Computed values

- amorphous In-Ga-Zn oxide (In:Ga:Zn = 1:3:2), O atom (bonded to 1 In, 1 Ga and 2 Zn; 3.50 Å from the defect) at an O vacancy holding one H (charge -1; as H on metal; the missing O was bonded to 1 Ga and 3 Zn; nearest metals Ga at 1.6 Å, Zn at 1.6 Å, Ga at 2.0 Å, Ga at 3.2 Å and Ga at 3.3 Å): LAK on r2SCAN geometries (remark: such values missed their lab check; a learned potential made the glass; it may ionize in a larger cell; metals trap two of the electrons, and in HSE06 such forms are almost never as stable as charge +1) ¹⁷O quadrupolar coupling constant C_Q -1.26 MHz
- rutile polymorph of TiO$_2$, (111) film, in-plane lattice parameters shifted 25% of the way to those of SnO$_2$, space group C2/c, axes a ≤ b as in the ideal rutile cell: LDA (remark: not checked against measurements; its symmetry isn't settled; undoped rutile TiO2 comes out much too soft) P$_{ionic}$ from formal oxidation states 0.0 μC/cm2
- gas-phase ion-pair formation e⁻ + InMe(CF3) → In(CF3)⁺ + CH3⁻ + e⁻: ωB97M-V//ωB97X-D3(BJ) (remark: not checked against measurements) thermodynamic energy threshold E$_{thr}$ at 0 K 9.03 eV
- N$_2$ on the (0001) surface of cobalt: rev-vdW-DF2 adsorption-induced change in zero-point energy 0.06 eV, adsorbate net charge from Bader charge analysis -0.26 e, adsorption-induced work function change at a coverage of one adsorbate per 0.85 nm² 0.06 eV, highest harmonic vibrational frequency of the adsorbate 2126 cm⁻¹
- gaseous TiCl3I, name: trichloroiodotitanium: PBE0-D3(BJ)//ωB97X-D3(BJ) (remark: not checked against measurements) IP_ad 9.71 eV, adiabatic electron affinity (AEA) 2.95 eV
- H2O adsorbed on fluorinated monoclinic ZrO2(-111), with 18.0 F per nm², coverage 0.75 per nm², intact: RPA@PBEsol//r2SCAN+rVV10 (remark: not checked against measurements; the surface is metastable, as it has a lower form; a bond of the surface opens) E$_{ads}$ (negative for stable adsorption) -1.02 eV
- a 3-atom Ir cluster on bare Ge(100), with buckled dimers (p(2×2)), lowest form found, including any reaction with the surface: r2SCAN+rVV10 (remark: this method missed its lab check; may include a change of the surface itself; an atom lies within the surface; it reacts with the surface, and a lower structure may well be missing) energy gain per atom on clustering of isolated adatoms (positive if clustering is favorable) 1.56 eV, energy per atom relative to the bulk metal 0.34 eV, average binding energy per atom of the supported cluster, free-atom reference (positive = bound) 7.24 eV
- Al$_2$O$_3$/GaN(0001) interface, O atom (bonded to 4 Al at 1.79 to 2.09 Å; 4.9 Å into the amorphous Al2O3 from the interface at the Ga face (0001) of GaN) in a stack: r2SCAN ΔSCF on HSE06 geometries (remark: atoms' shifts narrowly missed their lab check; one small model of the interface; the glass has partly ordered) O 1s binding energy shift relative to the average inside the amorphous Al$_2$O$_3$ 0.24 eV